At the DFT-PBEsol level, La4 O7 Pd1 (No. 12) (-1.5% uniaxial deformation along [100]) shows a m_e* of 0.47 m0.